Calculated properties

Q: What does r²SCAN give for Rh solute atom at the Σ3 (111) symmetric tilt grain boundary about [1-10] in fcc Cu (0.66 nm² per solute atom) (remark: this method missed its lab check)?
A: The impurity segregation energy from substitutional solution in bulk copper, energetically most favourable site (negative if bound) is 0.04 eV.

Task: estimate the HSE06 result for Al-site Ga near the a-Al$_2$O$_3$/a-In$_3$GaZn$_2$O$_8$ interface (z = 1.7 Å into a-Al$_2$O$_3$ (z = 0 at interface 1), bonding neighbors: 4 O) (remark: one site in one model).
Answer: total spin magnetization in charge state 0 0.00 μ_B, d$_{min}$ of the Ga atom (bond to O, q = 0) 1.814 Å and IAO partial charge on Ga (charge state 0) 1.15 e

Task: estimate the transition-state theory on HSE06-D3(BJ)//r²SCAN+rVV10 with a ωB97M-V cluster correction result for the etch step (*Ge)SiF3 + HF(g) + H2O(g) → *GeH + H2O(g) + SiF4(g) (HF breaking the last Si-Ge back bond, with H2O as the proton's relay) on H/Ge(111) at a coverage of one H on every top-layer Ge atom (periodic slab with a lateral area of 1.25 nm²) (remark: r2SCAN+rVV10 missed its lab check on barriers; other bonds change too).
Answer: log base 10 of the per-second reaction rate constant of the adsorbed species at 25 °C -8.4, log base 10 of the per-second reaction rate constant of the adsorbed species at 250 °C -0.2 and log base 10 of the per-second reaction rate constant of the adsorbed species at 600 °C 4.2

Q: What does PBEsol ΔSCF on r²SCAN+rVV10 geometries give for a C atom (in CO2; bonded to 2 O, and to Si of the surface) of reacted CO2 (inserted into a surface Si-Si bond) on F-terminated Si(100)-(2×1) (one F per dimer atom) (adsorbed at an areal density of 0.85/nm²) (remark: other products may be lower; less sure, as electrons probably drifted into a level that the hole pulls down)?
A: The C 1s binding energy (referenced to the vacuum level of the adsorbate-free surface, calibrated to one measured line) is 293.52 eV.

Task: estimate the r²SCAN result for an O atom (bonded to 4 In; 2.87 Å from the defect) at interstitial H (charge +1; as a hydroxyl; nearest metals In at 2.5 Å, In at 2.6 Å, In at 2.7 Å, In at 2.8 Å and In at 2.9 Å) in non-crystalline In$_2$O$_3$ (remark: not checked against measurements; a learned potential made the glass; without the cell's charged background, about 0.2 eV higher per unit of positive charge; with the core hole its sign may differ).
Answer: initial-state ΔBE(O 1s) vs. the O mean in the defect-free film -0.05 eV and initial-state O 1s core-level binding energy shift relative to the same atom in the defect-free structure 0.06 eV

Q: What does r²SCAN+rVV10 give for the reaction Zr-O + NH3 → Zr-NH2 + H-O of one molecule with one Zr-O bond in glassy Zr$_2$Al$_2$O$_7$ (minimum over the sampled bonds of this type) (remark: this method missed its lab check on reaction energies; a learned potential made the glass; the search is unsure in glasses with a metal; the attacked bond doesn't fully break)?
A: The net reaction energy E$_{rxn}$ (reference: molecule in vacuum and empty glass matrix, negative values favorable) is 0.57 eV.

Q: What does r²SCAN on HSE06 geometries give for C on O's site next to Nb on Zr's site in monoclinic ZrO2 (P21/c) (charge -2, spin 1/2, on the O site with 4 Zr at a mean 2.21 Å, about C1 symmetry, nucleus: C with 1 Nb at 2.02 Å and 3 Zr at 2.15 to 2.21 Å, part of the defect, 2.02 Å from the atom with the most spin)?
A: The site spin magnetisation (Voronoi-cell integration) is -0.004 electrons.

Task: estimate the DD-PBE0 result for amorphous indium gallium oxide (In:Ga = 1:5 in atomic ratio) with interstitial oxygen (where, in charge state 0, a peroxide bond joins an O with 2.00 and 2.09 Å bonds to Ga and an O with 1.87 and 1.99 Å bonds to Ga, E$_F$ at the conduction band bottom, referenced to half the energy of O$_2$) (remark: a learned potential made the glass; not checked against measurements, and a related check on crystals missed; one site in one model).
Answer: ΔE$_f$ (charge -2) -2.59 eV

Task: estimate the r²SCAN+rVV10//rev-vdW-DF2 result for the reaction Ru(Me-amd)2(CO)2* → Ru(Me-amd)(CO)2* + Me-amd* on Ru(10-15) precovered with 17.7 Si per nm² (1.69 nm² cell, Me-amd: N,N'-dimethylacetamidinate) (remark: the same calculation in rev-vdW-DF2 missed its lab check on clean surfaces' barriers; the surface itself rearranges; the layer is metastable; DFT didn't follow the whole path).
Answer: energy barrier for the surface reaction from the adsorbed initial state 0.19 eV and energy of the activated complex relative to the reactant in the gas phase -2.77 eV

Q: What does BEEF-vdW on rev-vdW-DF2 geometries give for an ordered monolayer of the thiol C7H8S (R-SH → RS* + ½ H2, R = benzyl) on clean Pt(111) single-crystal surface (coverage 5 molecules nm⁻², 2 per surface cell) (remark: this kind of calculation missed its lab check; such changes were mostly too negative)?
A: The work function shift ΔΦ on coating is -2.11 eV.

Task: estimate the r²SCAN+rVV10//rev-vdW-DF2 result for the reaction Hf(N(CH3)2)3(Cp)* → Hf(CH3NCH2)(N(CH3)2)2(Cp)* + H* on Hf/N-terminated HfN(100) (remark: the same calculation in rev-vdW-DF2 missed its lab check).
Answer: energy barrier for the surface reaction from the adsorbed initial state 1.15 eV and energy of the activated complex relative to the reactant in the gas phase -1.85 eV

Q: What does GGA-PBEsol give for a freestanding [110]-oriented nanowire, 0.87 nm in diameter, of nickel (Ni) (Fm-3m, no. 225) (longitudinal transport at 300 K, 14 atoms per period, from projections onto atom-centered spheres)?
A: The fraction of the ballistic conductance carried by undercoordinated atoms is 74.0 %.